Ge(100)-(2×1), with one H on each dimer atom, etch step (*Ge)2(*GeH)GeH + HF(g) + H2O(g) → (*Ge)(*GeH)GeHF + *GeH + H2O(g) (HF breaking the Ge-Ge back bond, with H2O as the proton's relay), 1.28 nm² cell | r2SCAN+rVV10 | Ge-F distance at the transition state (a bond that the reaction forms): 1.84 Å | O-H distance at the transition state (a bond that the reaction forms): 1.01 Å | Ge-H distance at the transition state (a bond that the reaction forms): 1.87 Å | scissile F–H bond length in the transition structure: 1.49 Å | scissile O–H bond length in the transition structure: 1.17 Å | TS bond distance of the Ge–Ge bond cleaved in the reaction: 3.48 Å